Pt2RhO6 (platinum rhodium oxide) (C2/m, No. 12)
functional: r2SCAN+rVV10
zz component of the Rh electric-field-gradient tensor in its principal axis system: 10.4 ×10²¹ V/m²
(Vxx − Vyy)/Vzz at the Rh site: 0.62

ScTiAs (scandium titanium arsenide) (P4/nmm, No. 129)
functional: r2SCAN
density of states at the Fermi energy: 0.77 per eV per atom